ωB97M-V//ωB97X-D3(BJ) run on gaseous Zn(NHMe)⁺, singlet, cation of: (methylamido)zinc (remark: a ground state's spin is unsure; the ion is at best metastable) finished: ΔE_elec(triplet − singlet) = 0.09 eV
optB88-vdW//r2SCAN+rVV10 run on methylated amorphous SiO2 (a model of SiOCH), with 2.8 Si-CH3 and 1.4 OH per nm², (tert-butylimido)tris(dimethylamido)tantalum adsorbed, 1.45 nm² cell (remark: not checked against measurements; one patch of a glass that a learned potential made; the slab may have a lower form) finished: adsorption energy of the intact molecule, negative when bound = -1.28 eV
r2SCAN meta-GGA run on amorphous indium zinc oxide with an atomic In:Zn ratio of 1:1, O atom (bonded to 1 In and 2 Zn; 3.18 Å from the defect) at an O vacancy (charge +2; the missing O was bonded to 1 In and 3 Zn; nearest metals Zn at 1.9 Å, In at 2.1 Å, Zn at 2.2 Å, Zn at 3.1 Å and Zn at 3.2 Å) (remark: not checked against measurements; a learned potential made the glass; without the cell's charged background, about 0.2 eV higher per unit of positive charge; with the core hole its sign may differ) finished: O 1s XPS binding energy shift (initial-state approximation) referenced to the mean of all O sites in the defect-free film = 0.08 eV, O 1s BE shift (initial state only, same atom, defective minus pristine) = 0.26 eV
r2SCAN+rVV10 run on InF₃ surface with (011̄2) orientation, reaction In* + F* + CH4(g) → In(CH3)* + HF(g) at a top In atom (originally bonded to 6 F), surface unit cell of 1.17 nm² (remark: not checked against measurements) finished: energy change on ligand uptake = 1.69 eV
r2SCAN+rVV10 run on C dangling bond with three Si back bonds near the interface of SiO₂ on 4H-SiC{0001} polar faces, 0.8 Å into the 4H-SiC from interface 2, the C face, (000-1), of 4H-SiC against SiO2, total charge 0, reaction: C-H + H′2 → C-H′ + HH′ (remark: one path at one site in one model; the same calculation in HSE06 missed its lab check) finished: energy of the initial state with respect to a lone neutral passivated site and a free H₂ molecule = -0.08 eV, relative energy of the transition structure (zero: neutral passivated defect alone + gaseous H₂) = 3.28 eV, final-state energy minus the summed energies of the separate neutral passivated site and gas-phase H₂ molecule = -0.02 eV
r2SCAN meta-GGA run on ferroelectric TaLiO₃ (space group R3c), substitutional W on the Li site (W(Li)) finished: minimum W–O interatomic distance in charge state +2 = 2.09 Å, W displacement from the ideal lattice site, charge state +2 = 0.22 Å, minimum W–O interatomic distance in charge state +1 = 2.12 Å, W displacement from the ideal lattice site, charge state +1 = 0.40 Å, minimum W–O interatomic distance in charge state -1 = 2.16 Å, W displacement from the ideal lattice site, charge state -1 = 0.47 Å
transition-state theory on rev-vdW-DF2//r2SCAN+rVV10 run on non-crystalline TiO₂ with 4.1 surface OH groups per square nanometer, reaction C5H13O2Si* + H2O → C5H14O3Si + H* at a full inhibitor layer of trimethoxy(propyl)silane (bound by Si(nPr)(OMe)3 + H* → SiC5H13O2* + CH4O; 2.0 per nm²), 10 Pa gas pressure, 1.46 nm² cell (remark: r2SCAN+rVV10 missed its lab check on layers' densities and losses; one patch of a glass that a learned potential made; the loss may only thin the layer; the reference surface relaxed to a lower form) finished: log10 of the net turnover frequency in s⁻¹ at 150 °C, neglecting competing reactions = -8.7, log10 of the net turnover frequency in s⁻¹ at 250 °C, neglecting competing reactions = -7.2, log10 of the net turnover frequency in s⁻¹ at 350 °C, neglecting competing reactions = -6.1, log10 of the net turnover frequency in s⁻¹ at 450 °C, neglecting competing reactions = -5.3
transition-state theory on PBE0-D3(BJ) run on gas-phase reaction NbEt5 + NH3 → NbEt4(NH2) + C2H6 (remark: not checked against measurements; the barrier from the reactants' complex may be much higher) finished: log10(k_obs/s⁻¹) under pseudo-first-order conditions, 100 Pa co-reactant, 200 °C = -3.4, log10(k_obs/s⁻¹) under pseudo-first-order conditions, 100 Pa co-reactant, 300 °C = -2.4, log10(k_obs/s⁻¹) under pseudo-first-order conditions, 100 Pa co-reactant, 400 °C = -1.7